Formula, Case, Theory, Remark, C_Q(⁷¹Ga) [MHz], Quadrupolar asymmetry
Ga2O3 in the amorphous phase, "Ga atom (bonded to 4 O; 3.23 Å from the defect) at an O vacancy holding two H (charge 0; as two H on metals; the missing O was bonded to 4 Ga; nearest metals Ga at 1.8 Å, Ga at 2.1 Å, Ga at 2.2 Å, Ga at 2.3 Å and Ga at 3.2 Å)", r²SCAN, such values missed their lab check; a learned potential made the glass, 24.1, 0.50
a-InGaZnO4 (cooling rate 270 K/ps), "Ga atom (bonded to 5 O at 1.84 to 2.15 Å) (the lower in coupling of 2 such), defect-free quenched configuration #3", r²SCAN, such values missed their lab check; a learned potential made the glass, -16.3, 0.31